Calculated properties

When the AgInSeS(101) surface in #24 is calculated with r2SCAN+rVV10, the surface energy is 0.5 J/m².